Calculated properties

When substitutional O on the C site at the (111) intrinsic stacking fault in silicon carbide (SiC) [#216] (charge 0) is calculated with r2SCAN (VASP) (remark: the charge may not stay on the guest), the relaxation volume far from the fault is 0.3 Å3. We ran hybrid DFT (HSE06) on F on O's site next to S on O's site in alpha-quartz SiO2 [P3221] (in its lowest form at each charge) (remark: not checked against measurements) and found that its V_rel (q = -1, EF = VBM) is 15.1 Å3, its ΔV_rel (q = -1, EF = EC) is -1.7 Å3, its rate of change of the formation energy with equibiaxial tensile strain in (001), charge -1, Fermi level at the top of the valence band is -68 meV/%, its minimum ∂E_form/∂ε over orientations, uniaxial tension along [100] with lateral relaxation, charge state -1, Fermi level at Ev is -50 meV/% and its formation energy change per unit tensile strain under [100] uniaxial stress, highest value over orientations, q = -1, EF at the valence band maximum is -19 meV/%. When a defect pair of an interstitial Cr atom and a Ga substitutional (Cr(i)–Ga(Si)) in silicon (Si) (in its lowest form at each charge) is calculated with DFT (r2SCAN), the relaxation volume in charge state 0 is 9.5 Å3, the strain derivative of the formation energy in charge state 0 under tensile biaxial strain in the (001) plane is -73 meV/%, the rate of change of the formation energy with uniaxial-stress tensile strain along [110], q = 0, lowest value over orientations is -36 meV/% and the highest slope of formation energy vs. tensile strain among defect orientations, uniaxial stress along [110], charge 0 is -32 meV/%. We ran DFT (r2SCAN) on a defect pair of an O vacancy defect and La at the Hf position (v(O)–La(Hf)) in hafnon (hafnium silicate) (in its lowest form at each charge) (remark: not checked against measurements) and found that its V_rel (q = +1, EF = VBM) is 13.5 Å3, its ΔV_rel (q = +1, EF = EC) is 17.5 Å3, its rate of change of the formation energy with equibiaxial tensile strain in (001), charge +1, Fermi level at the top of the valence band is -190 meV/%, its minimum ∂E_form/∂ε over orientations, uniaxial tension along [100] with lateral relaxation, charge state +1, Fermi level at Ev is -97 meV/% and its formation energy change per unit tensile strain under [100] uniaxial stress, highest value over orientations, q = +1, EF at the valence band maximum is -83 meV/%. When In on Sn's site next to Sb on Sn's site in rutile SnO2 [P42/mnm] (in its lowest form at each charge) is calculated with HSEsol (remark: not checked against measurements), the relaxation volume in charge state 0 is 1.1 Å3, the strain derivative of the formation energy in charge state 0 under tensile biaxial strain in the (001) plane is -13 meV/% and the formation energy change per unit tensile strain under [100] uniaxial stress, defect charge 0 is -3 meV/%. When a defect pair of antisite N on the O sublattice and F at the O position (N(O)–F(O)) in sinoite (disilicon dinitride oxide) (in its lowest form at each charge) is calculated with hybrid DFT (HSE06) (remark: not checked against measurements), the V_rel (q = +1, EF = VBM) is 2.3 Å3 and the ΔV_rel (q = +1, EF = EC) is 11.6 Å3. We ran hybrid DFT (HSE06) on an interstitial Pd atom (Pd(i)) in C-type yttria (in the lowest form on its migration path) (remark: not checked against measurements) and found that its V_rel (q = +2, EF = VBM) is 10.0 Å3 and its ΔV_rel (q = +2, EF = EC) is 19.2 Å3. We ran DD-r2SCAN on a defect pair of a Ga vacancy defect and Be at the Ga position (v(Ga)–Be(Ga)) in gallium nitride (GaN) (in its lowest form at each charge) (remark: the pair may not be bound; not checked against measurements) and found that its V_rel (q = -3, EF = VBM) is -2.0 Å3, its ΔV_rel (q = -3, EF = EC) is -20.1 Å3, its rate of change of the formation energy with equibiaxial tensile strain in (001), charge -3, Fermi level at the top of the valence band is 107 meV/%, its minimum ∂E_form/∂ε over orientations, uniaxial tension along [100] with lateral relaxation, charge state -3, Fermi level at Ev is 24 meV/% and its formation energy change per unit tensile strain under [100] uniaxial stress, highest value over orientations, q = -3, EF at the valence band maximum is 50 meV/%. When Ge on Al's site next to Mg on Al's site in α-Al2O3 [R-3c] (in its lowest form at each charge) is calculated with DD-r2SCAN (remark: not checked against measurements), the V_rel (q = +1, EF = VBM) is 6.5 Å3 and the ΔV_rel (q = +1, EF = EC) is 14.5 Å3. We ran DFT (r2SCAN) on B bound to the C vacancy in vanadium carbide (VC) [#225] (B next to 6 V) (remark: run without spin, though r2SCAN would give the crystal moments; rough, from a coarse k-mesh) and found that its defect relaxation volume is 1.4 Å3. When a defect pair of an O vacancy defect and Ga at the Ge position (v(O)–Ga(Ge)) in argutite (germania) (in its lowest form at each charge) is calculated with DFT (r2SCAN) (remark: not checked against measurements), the V_rel (q = +1, EF = VBM) is 3.8 Å3, the ΔV_rel (q = +1, EF = EC) is 12.0 Å3, the rate of change of the formation energy with equibiaxial tensile strain in (001), charge +1, Fermi level at the top of the valence band is -53 meV/% and the rate of change of formation energy with axial tensile strain, stress applied along [100] only, charge +1, electron chemical potential at the valence band maximum is -14 meV/%. When a defect pair of Y at the Zr position and W at the Hf position (Y(Zr)–W(Hf)) in ordered Hf0.5Zr0.5O2 [#7] (an ordered alloy, in its lowest form at each charge) is calculated with hybrid DFT (HSE06) (remark: not checked against measurements), the V_rel (q = -1, EF = VBM) is 4.0 Å3 and the ΔV_rel (q = -1, EF = EC) is 2.3 Å3. When substitutional Ga solute on the Ag site at a coherent (111) twin boundary in silver (Ag) [#225] is calculated with r2SCAN (VASP), the relaxation volume far from the fault is -6.7 Å3. When a defect pair of Mg at the Ga position and Ca at the Ga position (Mg(Ga)–Ca(Ga)) in beta-gallium(III) oxide (in its lowest form at each charge) is calculated with DD-r2SCAN (remark: the pair may not be bound; not checked against measurements), the V_rel (q = -2, EF = VBM) is 16.3 Å3, the ΔV_rel (q = -2, EF = EC) is 1.9 Å3, the rate of change of the formation energy with equibiaxial tensile strain in (001), charge -2, Fermi level at the top of the valence band is -334 meV/% and the rate of change of formation energy with axial tensile strain, stress applied along [100] only, charge -2, electron chemical potential at the valence band maximum is -72 meV/%. We ran hybrid DFT (HSE06) on a defect pair of Sc at the Hf position and N at the O position (Sc(Hf)–N(O)) in m-hafnia (in its lowest form at each charge) (remark: the pair may not be bound; not checked against measurements) and found that its V_rel (q = -2, EF = VBM) is 3.8 Å3, its ΔV_rel (q = -2, EF = EC) is 3.7 Å3, its rate of change of the formation energy with equibiaxial tensile strain in (001), charge -2, Fermi level at the top of the valence band is -110 meV/% and its rate of change of formation energy with axial tensile strain, stress applied along [100] only, charge -2, electron chemical potential at the valence band maximum is -101 meV/%.